compound; space group; method; cell volume per atom [Å³/atom]
Hg5Br3Cl; Cm; r2SCAN+D3; 30